monoclinic hafnia (#14), O vacancy (VO), O site with Hf coordination number 4 and average bond distance 2.20 Å, supercell moment 1 μB for charge -1, 2 μB for charge -2 by DD-r2SCAN (remark: the spin is unsure; from an extrapolated curve; such barriers missed their lab check, and real ones can be far lower) → classical activation energy for electron capture at charge -1, from the CC diagram 0.03 eV, Marcus barrier for electron capture in charge state -1 0.03 eV